compound & symmetry & case & method & minimum H-Sc bond distance at the defect in the 80-site cell with one k-point [angstrom] & average distance between the defect F and its 2 neighbouring Sc atoms in a supercell of 80 lattice sites sampled at a single k-point [angstrom] & total spin magnetic moment [μ_B] \\
\hline
cubic Sc2O3 & Ia-3 & F on O's site next to interstitial H, charge 0, C1 symmetry & DFT (r2SCAN) & 1.960 & 2.188 & 0 \\